FrYSe2 in #166, uniaxial [11-20] strain of +1.6% | r²SCAN | lowest optical phonon at the zone centre (negative if imaginary) 46.88 cm⁻¹